{"compound": "monoclinic AuCa2Si2", "space_group": "C2/m", "method": "DFT-r2SCAN", "E_f [eV/atom]": -0.7}
{"compound": "Cr3Si-type AsV3", "method": "DFT-r2SCAN", "E_f [eV/atom]": -0.5}
{"compound": "cubic Bi7Ni8WY8", "space_group": "F-43m", "method": "DFT-r2SCAN", "E_f [eV/atom]": -0.6}
{"compound": "Pt11CuGe24", "space_group": "P2/m", "method": "DFT-r2SCAN", "E_f [eV/atom]": -0.3}
{"compound": "hexagonal As4NaPd6", "space_group": "P-6m2", "method": "DFT-r2SCAN", "E_f [eV/atom]": -0.4}
{"compound": "hexagonal ordered ZrGe0.5Si0.5", "space_group": "P-6m2", "system": "no spin", "method": "DFT-r2SCAN", "E_f [eV/atom]": -0.4}
{"compound": "InWO4", "space_group": "P-1", "method": "DFT-r2SCAN", "E_f [eV/atom]": -2.0}
{"compound": "Ti4MoCo", "space_group": "P3m1", "method": "DFT-r2SCAN", "E_f [eV/atom]": -0.1}
{"compound": "orthorhombic B5Ir2Mo2Pt", "space_group": "Amm2", "method": "DFT-r2SCAN", "E_f [eV/atom]": -0.2}
{"compound": "tetragonal AsCuOY", "space_group": "P4/nmm", "method": "DFT-HSE06", "E_f [eV/atom]": -1.8}
{"compound": "bcc Cr", "system": "no spin", "method": "DFT-r2SCAN", "E_f [eV/atom]": 0.3}
{"compound": "Ca4As2S", "space_group": "I4/mmm", "method": "DFT-HSE06", "E_f [eV/atom]": -1.3}
{"compound": "orthorhombic Mn6Mo5Si8", "space_group": "Pnma", "method": "DFT-r2SCAN", "E_f [eV/atom]": -0.4}
{"compound": "Fe2IrSi", "space_group": "F-43m", "method": "DFT-r2SCAN", "E_f [eV/atom]": -0.4}
{"compound": "hexagonal Ge3NdV", "space_group": "P6_3/mmc", "method": "DFT-PBEsol", "E_f [eV/atom]": -0.6}
{"compound": "orthorhombic NiSi2Sm3", "space_group": "Pnma", "method": "DFT-r2SCAN", "E_f [eV/atom]": -0.8}
{"compound": "tetragonal Ru4Si3V", "space_group": "P4/mmm", "method": "DFT-r2SCAN", "E_f [eV/atom]": -0.6}
{"compound": "rock-salt OZr", "space_group": "Fm-3m", "system": "no spin", "method": "DFT-r2SCAN", "E_f [eV/atom]": -2.5}
{"compound": "monoclinic AgLa3Sn3", "space_group": "C2/m", "method": "DFT-PBEsol", "E_f [eV/atom]": -0.7}
{"compound": "kesterite Cu2GeTe4Zn", "method": "HSE06+D3", "E_f [eV/atom]": -0.2}
{"compound": "tetragonal NaNdO2", "space_group": "I4_1/amd", "method": "DFT-r2SCAN", "E_f [eV/atom]": -2.9}
{"compound": "tetragonal ordered CdTe0.5Se0.5", "space_group": "P-4m2", "method": "DFT-HSE06", "E_f [eV/atom]": -0.7}
{"compound": "tetragonal BeCu2GeTe4", "space_group": "I-4", "method": "DFT-r2SCAN", "E_f [eV/atom]": -0.2}
{"compound": "skutterudite As3Co", "space_group": "Im-3", "method": "DFT-r2SCAN", "E_f [eV/atom]": -0.3}
{"compound": "triclinic Bi7MoO28Si8", "space_group": "P1", "method": "DFT-r2SCAN", "E_f [eV/atom]": -2.3}
{"compound": "Sn8IrW7O32", "space_group": "P1", "method": "DFT-r2SCAN", "E_f [eV/atom]": -1.9}
{"compound": "CuMg8Cd16Zn7Se32", "space_group": "C2", "method": "r²SCAN+rVV10", "E_f [eV/atom]": -0.9}
{"compound": "tetragonal GaPtSn", "space_group": "P4/nmm", "method": "r²SCAN+rVV10", "E_f [eV/atom]": -0.5}
{"compound": "orthorhombic ordered Mg0.125Zn0.875Sn2O5", "space_group": "Fmm2", "method": "r²SCANh", "E_f [eV/atom]": -1.8}
{"compound": "orthorhombic O4SrTe", "space_group": "Pbcn", "method": "r²SCAN+rVV10", "E_f [eV/atom]": -2.0}
{"compound": "rhombohedral AgO2Tl", "space_group": "R-3m", "method": "r²SCAN+rVV10", "E_f [eV/atom]": -0.6}
{"compound": "CaZr2Ir2", "space_group": "I4/mmm", "method": "DFT-r2SCAN", "E_f [eV/atom]": -0.8}